Simulation summary

## B-type Y2O3, ε_[100] = +1.5%, uniaxial
SevenNet-0+D3(BJ) (machine-learned potential) results
lowest ω_opt(Γ) (< 0 if imaginary): 87.52 1/cm

## trigonal In2Ga2As3Sb in P3m1, #156, ε_[1-100] = +1.6%, uniaxial
PET-OMAD-S (machine-learned potential) results
average volume per atom: 27.1 Å³/atom

## triclinic Hf2TiSeS5 in P1, #1
optB88-vdW results
hole effective mass m_h* harmonically averaged over directions: 0.634 m_e

## orthorhombic Al2Ga2N2PAs in Fmm2, #42
HSE06 results
ΔH_f: -0.47 eV per atom